First-principles data

## Lu2Mg in P63/mmc
PBEsol results
elastic constant C33: 94.67 GPa
elastic constant C44: 20.94 GPa
Drude plasma energy (mean over directions): 2.503 eV
Drude plasma energy (in the basal plane): 2.566 eV
Drude plasma energy (along c): 2.371 eV
resistivity times mean free path, ρλ (mean over directions): 20.30 10⁻¹⁶ Ω m²